Computed values

1. B4Fe3LaO12 (R32): HSE06 calculated band gap 3.69 eV
2. La2O11Ti4 (C2/c): HSE06 calculated band gap 4.87 eV
3. In3Sc2Te6Y (C2/m): HSE06 calculated band gap 0.00 eV
4. AsBa4OSb (Cmcm): HSE06 calculated band gap 1.20 eV
5. ferroelectric LiTaO3 (R3c): GW (G0W0@r2SCAN) calculated band gap 5.89 eV; vs expt.: band gap = 4.6 eV
6. La4S7 (I-42m): HSE06 calculated band gap 0.00 eV
7. F6PuV (P-1): HSE06 calculated band gap 2.70 eV
8. InMgMnO4 (P4122): HSE06 calculated band gap 2.88 eV
9. LaO3Tm (Pnma): HSE06 (remark: 4f levels left out) calculated band gap 6.45 eV
10. Rb2PuBr2Cl4 (C2/m): HSE06 calculated band gap 2.65 eV
11. BiSn4 (P21/c): HSE06 calculated band gap 0.00 eV
12. ordered W0.75Mo0.25Te2 (P-6m2): HSE06 calculated band gap 1.20 eV